Simulation summary

- PbSi7C8 (P-4m2): WC (remark: doubtful: it includes the strain energy of another functional's geometry) heat of formation 0.03 eV atom⁻¹
- AgBiSnS4 (Imma): DFT (LDA) (remark: doubtful: it includes the strain energy of another functional's geometry) heat of formation -0.39 eV atom⁻¹
- Au2InAlS2Se2 (C2): DFT-HSE06 heat of formation -0.54 eV atom⁻¹
- HfNb2VN4 (P3m1): DFT (LDA) heat of formation -1.57 eV atom⁻¹
- BSi2Sb (I-42d): LAK (remark: doubtful: it includes the strain energy of another functional's geometry) heat of formation 0.19 eV atom⁻¹
- RhAl2 (Cmcm): DFT (LDA) heat of formation -0.76 eV atom⁻¹
- In4NSb3 (P3m1): SevenNet-0 (machine-learned potential) heat of formation 0.17 eV atom⁻¹
- AgIn2AlF6 (Fm-3m): DFT-HSE06 heat of formation -2.39 eV atom⁻¹
- ordered WGe0.5Si0.5 (Fm-3m): RPA@r2SCAN heat of formation 0.34 eV atom⁻¹
- Co4PtAl5 (P4/mmm): r2SCAN+rVV10 (remark: doubtful: it includes the strain energy of another functional's geometry) heat of formation -0.64 eV atom⁻¹
- Ti2ZnSn (I-4m2): DFT-r2SCAN heat of formation -0.25 eV atom⁻¹
- CaSc2Ni3 (P4/mmm): DFT-r2SCAN heat of formation -0.31 eV atom⁻¹
- AlW2Mo5 (I4/mmm): DFT-HSE06 heat of formation -0.02 eV atom⁻¹
- TaIrAl (I4mm): WC heat of formation -0.61 eV atom⁻¹
- TlMgInI2Br4 (C2): TM heat of formation -1.14 eV atom⁻¹
- Sc4S (R-3m): DFT-HSE06 heat of formation -0.77 eV atom⁻¹
- BeMgSn2As4 (I-42m): rVV10 heat of formation -0.22 eV atom⁻¹
- HfSi2GeO8 (Cmm2): DFT-r2SCAN heat of formation -2.70 eV atom⁻¹
- HfGe (P63/mmc), started as NiAs type: DFT-PBEsol heat of formation -0.52 eV atom⁻¹
- Sr3Sc2O6 (I4/mmm): WC (remark: doubtful: it includes the strain energy of another functional's geometry) heat of formation -3.35 eV atom⁻¹
- NbTi2C2 (R-3m): DFT-PBEsol heat of formation -0.75 eV atom⁻¹
- Al5P3AsSb (R3m): DFT-HSE06 (remark: doubtful: it includes the strain energy of another functional's geometry) heat of formation -0.57 eV atom⁻¹
- NaRhTe2 (R-3m): DFT (LDA) (remark: doubtful: it includes the strain energy of another functional's geometry) heat of formation -0.50 eV atom⁻¹
- wurtzite GaP (P63mc): DFT-PBEsol heat of formation -0.40 eV atom⁻¹ [lab value: GaP (zincblende, F-43m): formation enthalpy = -100.2 kJ/mol (298 K)]